First-principles data

Crystal, Case, Functional, Remark, Result
dissociation of adsorbed HCOOH into adsorbed HCOO and H on Cl-precovered Ru(0001) (5.9 Cl atoms per nm²), slab cell with a surface area of 1.02 nm², harmonic transition-state theory on r2SCAN+rVV10//rev-vdW-DF2, the same calculation in rev-vdW-DF2 missed its lab check on clean surfaces' barriers, "log10 of the forward rate constant in s⁻¹ (200 °C) 10.0; log10 of the forward rate constant in s⁻¹ (300 °C) 10.5; log10 of the forward rate constant in s⁻¹ (400 °C) 10.9; log10 of the backward rate constant in s⁻¹ (300 °C, per site at unit coverages) 3.5"
decomposition of adsorbed cyclo[CH(SiI3)CHCHCHCH] to surface-bound cyclopentadienyl and SiI3 on the silicon-terminated (10-11) face of hexagonal MoSi2, -, harmonic transition-state theory on RPBE//rev-vdW-DF2, -, log10 of the forward rate constant in s⁻¹ (200 °C) 0.3; log10 of the forward rate constant in s⁻¹ (300 °C) 2.7; log10 of the forward rate constant in s⁻¹ (400 °C) 4.4; log10 of the reaction probability per collision from the gas (300 °C) -16.7
reaction Ti(CH3)2Cp2* → Ti(CH3)Cp2* + CH3* on Si-terminated C54-TiSi2(111) precovered with 7.7 CH3 per nm², slab cell with a surface area of 1.82 nm², harmonic transition-state theory on r2SCAN+rVV10//rev-vdW-DF2, "the same calculation in rev-vdW-DF2 missed its lab check on clean surfaces' barriers; the surface itself rearranges; may be too fast, as any rise to the separated fragments isn't counted", "log10 of the forward rate constant in s⁻¹ (200 °C) -0.2; log10 of the forward rate constant in s⁻¹ (300 °C) 1.9; log10 of the forward rate constant in s⁻¹ (400 °C) 3.4; log10 of the reaction probability per collision from the gas (300 °C, if the layer doesn't block it) -10.4"
AlBrI* → AlI* + Br* step on Al-terminated D0₂₃-ZrAl3(110), -, harmonic transition-state theory on r2SCAN+rVV10//rev-vdW-DF2, the same calculation in rev-vdW-DF2 missed its lab check on barriers, "log10 of the forward rate constant in s⁻¹ (200 °C) 9.3; log10 of the forward rate constant in s⁻¹ (300 °C) 9.8; log10 of the forward rate constant in s⁻¹ (400 °C) 10.2; log10 of the backward rate constant in s⁻¹ (300 °C, per site at unit coverages) 10.3"
dissociation step Co(CO)4(ad) → Co(CO)3(ad) + CO(ad) on Co/Si-terminated CoSi(100) precovered with 13.7 × 10¹⁴ Si atoms/cm², slab cell with a surface area of 1.17 nm², harmonic transition-state theory on optB88-vdW//rev-vdW-DF2, "the same calculation in rev-vdW-DF2 missed its lab check on clean surfaces' barriers; the surface itself rearranges; the saddle has no imaginary mode on a rigid slab; may be too fast, as any rise to the separated fragments isn't counted", log10 of the forward rate constant in s⁻¹ (200 °C) 10.3; log10 of the forward rate constant in s⁻¹ (300 °C) 10.8; log10 of the forward rate constant in s⁻¹ (400 °C) 11.0
reaction N2* → 2 N* on Al/Cu-terminated θ-CuAl2(101), -, harmonic transition-state theory on optB88-vdW//rev-vdW-DF2, the same calculation in rev-vdW-DF2 missed its lab check on barriers, log10 of the forward rate constant in s⁻¹ (200 °C) 7.0; log10 of the forward rate constant in s⁻¹ (300 °C) 7.4; log10 of the forward rate constant in s⁻¹ (400 °C) 7.6; log10 of the reaction probability per collision from the gas (300 °C) -4.7
the reaction CH3CH2OH* → CH3CH2O* + H* on Rh(111) precovered with 1.3 hfac per nm², "1.57 nm² cell, hfac: hexafluoroacetylacetonate", harmonic transition-state theory on RPBE//rev-vdW-DF2, -, "log10 of the forward rate constant in s⁻¹ (200 °C) 2.1; log10 of the forward rate constant in s⁻¹ (300 °C) 4.0; log10 of the forward rate constant in s⁻¹ (400 °C) 5.3; log10 of the backward rate constant in s⁻¹ (300 °C, per site at unit coverages) 3.5"
"Si2H6* + I* → SiH3SiH2* + HI* on NbSi2(10-12) (Si termination, precovered with 5.2 I per nm²)", slab cell with a surface area of 1.53 nm², harmonic transition-state theory on r2SCAN+rVV10//rev-vdW-DF2, "the same calculation in rev-vdW-DF2 missed its lab check on clean surfaces' barriers; the surface itself rearranges; an adsorbed state may be short-lived; the barrier may be too high, as the path starts above the reactants' lowest state; the layer rearranges into a higher form than its reference, and a lower one may exist", "log10 of the forward rate constant in s⁻¹ (200 °C, per site at unit coverages) -24.2; log10 of the forward rate constant in s⁻¹ (300 °C, per site at unit coverages) -17.9; log10 of the forward rate constant in s⁻¹ (400 °C, per site at unit coverages) -13.4"
Mo–ring bond cleavage in Mo(cyclo[CCHCHCHCH])(CH2CHCH2)(CO)2* on Mo(321) to give adsorbed Mo(CH2CHCH2)(CO)2 and adsorbed cyclo[CCHCHCHCH], -, harmonic transition-state theory on r2SCAN+rVV10//rev-vdW-DF2, "the same calculation in rev-vdW-DF2 missed its lab check on barriers; an adsorbate's ring lies on the surface, and has nearly left its metal; the saddle has no imaginary mode on a rigid slab", log10 of the forward rate constant in s⁻¹ (200 °C) 3.2; log10 of the forward rate constant in s⁻¹ (300 °C) 4.9; log10 of the forward rate constant in s⁻¹ (400 °C) 6.1
dissociation of adsorbed C2H6 into 2 adsorbed CH3 on W(110), -, harmonic transition-state theory on r2SCAN+rVV10//rev-vdW-DF2, "the same calculation in rev-vdW-DF2 missed its lab check on barriers; only an estimate, as no saddle converged", "log10 of the forward rate constant in s⁻¹ (200 °C) 0.8; log10 of the forward rate constant in s⁻¹ (300 °C) 3.0; log10 of the forward rate constant in s⁻¹ (400 °C) 4.5; log10 of the backward rate constant in s⁻¹ (300 °C, per site at unit coverages) -7.8; log10 of the reaction probability per collision from the gas (300 °C) -8.5"
the reaction Al(Me-amd)(C2H5)2* → Al(Me-amd)(C2H5)* + C2H5* on Al-terminated NiAl(100), "Me-amd: N,N'-dimethylacetamidinate", harmonic transition-state theory on optB88-vdW//rev-vdW-DF2, the same calculation in rev-vdW-DF2 missed its lab check on barriers; a bond is so stretched that an adsorbate may be little more than its pieces, log10 of the forward rate constant in s⁻¹ (200 °C) 7.4; log10 of the forward rate constant in s⁻¹ (300 °C) 8.3; log10 of the forward rate constant in s⁻¹ (400 °C) 9.0
Hf(HF)NF2* fragmentation step giving HfNF2* + HF* on a HfN(100) slab with an Hf/N mixed termination, -, harmonic transition-state theory on RPBE//rev-vdW-DF2, a reactant or product has no intact minimum, log10 of the forward rate constant in s⁻¹ (200 °C) 8.3; log10 of the forward rate constant in s⁻¹ (300 °C) 9.1; log10 of the forward rate constant in s⁻¹ (400 °C) 9.7
dissociation of SiH3Cl* into SiH3* and Cl* on the Si-terminated (112) surface of tetragonal WSi2 precovered with 8.0 Cl atoms/nm², slab cell with a surface area of 1.24 nm², harmonic transition-state theory on rev-vdW-DF2, this method missed its lab check on clean surfaces' barriers; the surface itself rearranges; the layer has a lower arrangement that the search missed; may include a further rebuilding of the surface, log10 of the forward rate constant in s⁻¹ (200 °C) -10.9; log10 of the forward rate constant in s⁻¹ (300 °C) -7.0; log10 of the forward rate constant in s⁻¹ (400 °C) -4.3
cyclo[CCH2CH2CHCCHCH2CH](ads) + O(ads) → cyclo[CCHCH2CHCCHCH2CH](ads) + OH(ads) on Pt(111), -, harmonic transition-state theory on rev-vdW-DF2, this method missed its lab check on barriers, "log10 of the forward rate constant in s⁻¹ (200 °C, per site at unit coverages) -0.1; log10 of the forward rate constant in s⁻¹ (300 °C, per site at unit coverages) 2.3; log10 of the forward rate constant in s⁻¹ (400 °C, per site at unit coverages) 3.9; log10 of the backward rate constant in s⁻¹ (300 °C, per site at unit coverages) 1.5"
surface step Al(CH3)2Cl2* + RuCl3* → Ru(CH3)Cl3* + Al(CH3)Cl2* on the Al/Ru-terminated (110) face of RuAl, -, harmonic transition-state theory on optB88-vdW//rev-vdW-DF2, "the same calculation in rev-vdW-DF2 missed its lab check on barriers; a bond is so stretched that an adsorbate may be little more than its pieces; close to its periodic image, so may depend on the cell's size; only an estimate, as no saddle converged", "log10 of the forward rate constant in s⁻¹ (200 °C, per site at unit coverages) 11.7; log10 of the forward rate constant in s⁻¹ (300 °C, per site at unit coverages) 11.6; log10 of the forward rate constant in s⁻¹ (400 °C, per site at unit coverages) 11.6"
reaction Ir(cod)(Cp)* → Ir(Cp)* + cod* on Ir(211) precovered with 5.5 H per nm², "1.82 nm² cell, cod: 1,5-cyclooctadiene", harmonic transition-state theory on RPBE//rev-vdW-DF2, "an adsorbate's ring lies on the surface, and has nearly left its metal; the barrier may be far too high, as the path may not begin at the reactant's lowest pose; DFT didn't follow the whole path; may be too fast, as any rise to the separated fragments isn't counted; the reactant is unbound in this method, so this means little", log10 of the forward rate constant in s⁻¹ (200 °C) 13.0; log10 of the forward rate constant in s⁻¹ (300 °C) 13.1; log10 of the forward rate constant in s⁻¹ (400 °C) 13.1
CHOH* → HCO* + H* on Si-terminated HfSi(210) (b < c < a), -, harmonic transition-state theory on rev-vdW-DF2, this method missed its lab check on barriers, "log10 of the forward rate constant in s⁻¹ (200 °C) 6.5; log10 of the forward rate constant in s⁻¹ (300 °C) 7.7; log10 of the forward rate constant in s⁻¹ (400 °C) 8.4; log10 of the backward rate constant in s⁻¹ (300 °C, per site at unit coverages) 2.1"
reaction Co(iPr-amd)2* → Co(iPr-amd)* + iPr-amd* on Si-terminated CoSi2(111) precovered with 4.0 CH3 per nm², "1.49 nm² cell, iPr-amd: N,N'-diisopropylacetamidinate", harmonic transition-state theory on RPBE//rev-vdW-DF2, "the surface itself rearranges; the program warned about an electronic state; a lower path may have been missed; DFT didn't follow the whole path; may be too fast, as any rise to the separated fragments isn't counted; may be bound too weakly, as this method favours another spin; the reactant is unbound in this method, so this means little", log10 of the forward rate constant in s⁻¹ (200 °C) -37.1; log10 of the forward rate constant in s⁻¹ (300 °C) -29.1; log10 of the forward rate constant in s⁻¹ (400 °C) -23.6
the reaction CH3F* → CH3* + F* on Al/Cu-terminated η2-CuAl(001) (axes b < c < a), -, harmonic transition-state theory on RPBE//rev-vdW-DF2, -, "log10 of the forward rate constant in s⁻¹ (200 °C) 9.9; log10 of the forward rate constant in s⁻¹ (300 °C) 10.5; log10 of the forward rate constant in s⁻¹ (400 °C) 10.9; log10 of the backward rate constant in s⁻¹ (300 °C, per site at unit coverages) -13.6; log10 of the reaction probability per collision from the gas (300 °C) -5.1"
elementary step CH3CH2CH* + * → CH3CH2C* + H* on Ni2Al3(10-11) with Al termination, -, harmonic transition-state theory on r2SCAN+rVV10//rev-vdW-DF2, the same calculation in rev-vdW-DF2 missed its lab check on barriers, "log10 of the forward rate constant in s⁻¹ (200 °C) 1.0; log10 of the forward rate constant in s⁻¹ (300 °C) 3.2; log10 of the forward rate constant in s⁻¹ (400 °C) 4.7; log10 of the backward rate constant in s⁻¹ (300 °C, per site at unit coverages) -3.2"
surface reaction SiH4* + I* ⟶ SiH3* + HI* on the Si/Ti-terminated Ti5Si3(0001) slab, -, harmonic transition-state theory on r2SCAN+rVV10//rev-vdW-DF2, "the same calculation in rev-vdW-DF2 missed its lab check on barriers; run without spin, with rev-vdW-DF2's change with spin added; the program warned about an electronic state; a much lower path may exist; the path's real top is probably higher; only an estimate, as no saddle converged", "log10 of the forward rate constant in s⁻¹ (200 °C, per site at unit coverages) -21.7; log10 of the forward rate constant in s⁻¹ (300 °C, per site at unit coverages) -15.4; log10 of the forward rate constant in s⁻¹ (400 °C, per site at unit coverages) -11.1; log10 of the backward rate constant in s⁻¹ (300 °C, per site at unit coverages) 6.3"
the reaction CH3NH2* → CH3* + NH2* on Sc/Si-terminated ScSi(010) (axes c < a < b), -, harmonic transition-state theory on optB88-vdW//rev-vdW-DF2, the same calculation in rev-vdW-DF2 missed its lab check on barriers, "log10 of the forward rate constant in s⁻¹ (200 °C) 0.3; log10 of the forward rate constant in s⁻¹ (300 °C) 2.5; log10 of the forward rate constant in s⁻¹ (400 °C) 4.1; log10 of the backward rate constant in s⁻¹ (300 °C, per site at unit coverages) -9.5; log10 of the reaction probability per collision from the gas (300 °C) -3.5"
the reaction PH3* → PH2* + H* on Cu(111), -, harmonic transition-state theory on rev-vdW-DF2, this method missed its lab check on barriers, "log10 of the forward rate constant in s⁻¹ (200 °C) 6.9; log10 of the forward rate constant in s⁻¹ (300 °C) 7.9; log10 of the forward rate constant in s⁻¹ (400 °C) 8.5; log10 of the backward rate constant in s⁻¹ (300 °C, per site at unit coverages) 7.1; log10 of the reaction probability per collision from the gas (300 °C) -0.9"
reaction AlCpI2* → AlI2* + (Cp)* on Al/Ir-terminated IrAl(110), -, harmonic transition-state theory on RPBE//rev-vdW-DF2, "an adsorbate's ring lies on the surface, and has nearly left its metal; further bonds break past the saddle", log10 of the forward rate constant in s⁻¹ (200 °C) 5.9; log10 of the forward rate constant in s⁻¹ (300 °C) 7.2; log10 of the forward rate constant in s⁻¹ (400 °C) 8.1
reaction Ni(CH2CHCH2)(Cp)* → Ni(CH2CCH2)(Cp)* + H* on Si-terminated NiSi2(111) precovered with 5.2 CH2CHCH2 per nm², slab cell with a surface area of 1.15 nm², harmonic transition-state theory on rev-vdW-DF2, "this method missed its lab check on clean surfaces' barriers; the surface itself rearranges; the layer rearranges into a lower form than its reference; the layer has a lower arrangement that the search missed; counts from the reactant's rearranged layer; the top may be too high, as its layer is in a higher form than the reactant's; the search may have missed a lower arrangement of the layer; may be too fast, as any rise to the separated fragments isn't counted", log10 of the forward rate constant in s⁻¹ (200 °C) -13.3; log10 of the forward rate constant in s⁻¹ (300 °C) -9.0; log10 of the forward rate constant in s⁻¹ (400 °C) -6.0
the reaction SiHCl3* → SiCl3* + H* on Ni/Si-terminated NiSi(111) precovered with 0.6 iPr-dad per nm², "1.54 nm² cell, iPr-dad: 1,4-diisopropyl-1,4-diazabutadiene", harmonic transition-state theory on rev-vdW-DF2, "this method missed its lab check on clean surfaces' barriers; may be too fast, as any rise to the separated fragments isn't counted", "log10 of the forward rate constant in s⁻¹ (200 °C) 9.2; log10 of the forward rate constant in s⁻¹ (300 °C) 9.7; log10 of the forward rate constant in s⁻¹ (400 °C) 10.0; log10 of the reaction probability per collision from the gas (300 °C, if the layer doesn't block it) -2.0"
NiCl2 + Si → NiCl + SiCl reaction with all species adsorbed on Ni(111), -, harmonic transition-state theory on rev-vdW-DF2, "this method missed its lab check on barriers; the saddle is only one stage's, and another may be higher; a lower minimum lies just before the saddle; DFT didn't follow the whole path", "log10 of the forward rate constant in s⁻¹ (200 °C, per site at unit coverages) 11.1; log10 of the forward rate constant in s⁻¹ (300 °C, per site at unit coverages) 11.3; log10 of the forward rate constant in s⁻¹ (400 °C, per site at unit coverages) 11.5"